DFT results

The reaction O-[C5H13O2Si]* + RuCp2 → O-Ru(C5H5)* + [C5H13O2Si]C5H5 (RuCp2 = bis(cyclopentadienyl)ruthenium) at a full inhibitor layer of trimethoxy(propyl)silane (bound by Si(nPr)(OMe)3 + H* → SiC5H13O2* + CH4O; 2.8 per nm²) on amorphous SiO₂ surface with an OH density of 4.1 nm⁻² (1.45 nm² cell, gas at 10 Pa) was studied in transition-state theory on HSE06-D3(BJ)//r2SCAN+rVV10 (remark: not checked against measurements; from a constrained structure, not a true saddle; one patch of a glass that a learned potential made; the final products' energy is unknown; the slab has a lower form; with estimated vibrations), where its base-10 logarithm of the per-site net rate in s⁻¹ at 150 °C, assuming no competing reactions equals -61.5, its base-10 logarithm of the per-site net rate in s⁻¹ at 250 °C, assuming no competing reactions equals -49.9 and its base-10 logarithm of the per-site net rate in s⁻¹ at 350 °C, assuming no competing reactions equals -42.0.